Task: estimate the HSE06 result for monoclinic BiGaSeTe (space group Cm) (remark: doubtful: it includes the strain energy of another functional's geometry).
Answer: energy of mixing from GaBiTe2 and GaBiSe2 in the R-3m structure -3.338 meV/atom